First-principles data

Crystal & System & Method & Remark & Harmonic ν(O-H) [cm-1] & Bond length d(O-H) [Å] & Bader charge on H [e] \\
\hline
interstitial H in amorphous Sn-Zn-O with an Sn/Zn atomic ratio of 1/2 & charge state -1, H forms a hydroxyl on an O with two Zn neighbours (1.94, 1.95 Å), nearest other O 1.65 Å from H & DFT (r2SCAN) & a learned potential made the glass; this method's wavenumbers just missed their lab check & 3281 & 0.984 & 0.62 \\
interstitial H in amorphous In-Zn oxide (In:Zn = 1:3) & charge +1, as a hydroxyl whose O is bonded to Zn at 2.06 Å, Zn at 2.07 Å, Zn at 2.12 Å, with the next O 2.0 Å from H & DFT (r2SCAN) & a learned potential made the glass; this method's wavenumbers just missed their lab check & 3632 & 0.972 & 0.58 \\